First-principles data

- BeZnSn<sub>2</sub>As<sub>4</sub> (#82): BSE on r2SCAN X-ray linear dichroism (XLD) at the beryllium K edge 2.41 Mb, energy of the first Be K-edge peak below the conduction band minimum (BSE) -0.3 eV
- Hg<sub>3</sub>BeTe<sub>4</sub> (#215): BSE on r2SCAN X-ray linear dichroism (XLD) at the beryllium K edge 0.00 Mb, energy of the first Be K-edge peak below the conduction band minimum (BSE) -2.3 eV
- potassium fluoroboratoberyllate (#155): BSE on r2SCAN X-ray linear dichroism (XLD) at the beryllium K edge 7.21 Mb, energy of the first Be K-edge peak below the conduction band minimum (BSE) -0.9 eV
- Be2Ge2SbP3 (C2): BSE on r2SCAN X-ray linear dichroism (XLD) at the beryllium K edge 1.48 Mb, energy of the first Be K-edge peak below the conduction band minimum (BSE) -2.7 eV
- HgBeS<sub>2</sub> (#122): BSE on r2SCAN X-ray linear dichroism (XLD) at the beryllium K edge 3.88 Mb, energy of the first Be K-edge peak below the conduction band minimum (BSE) -2.0 eV
- HgBeSe<sub>2</sub> (#122): BSE on r2SCAN X-ray linear dichroism (XLD) at the beryllium K edge 3.66 Mb, energy of the first Be K-edge peak below the conduction band minimum (BSE) -2.2 eV